Q: What does r2SCAN meta-GGA give for Li2CdGeSe3Te (Cm)?
A: The density is 4.491 g/cm³, the average nearest-neighbor distance ⟨d_NN⟩ is 2.476 Å, the lattice parameter a is 8.458 Å, the b-axis length is 8.310 Å, the unit cell dimension c is 7.201 Å and the angle between the a and c axes of the conventional cell is 124.6 °.